| Compound | Space group | Theory | Remark | Result |
|---|---|---|---|---|
| tetragonal NaIr₂Ga₂ | P4/mbm, no. 127 | r2SCAN meta-GGA | - | volume per atom 15.4 Å3/atom |
| hexagonal HfNb₂AlC₂ | P6₃/mmc, no. 194 | r2SCAN meta-GGA | metallic, and in good metals electrons carry most of the heat | B/G 1.41; longitudinal sound velocity 6.86 km s⁻¹; transverse speed of sound 4.14 km s⁻¹; Debye sound velocity v_D 4.57 km s⁻¹; T_Debye 567 K; lower limit of lattice thermal conductivity 1.5 W m-1 K-1 |